DFT results

We ran LDA on a sheet of SnAsSe3 (+2.4% uniaxial strain in its plane, at right angles to a shortest lattice vector) and found that its calculated min. direct gap is 0.683 eV.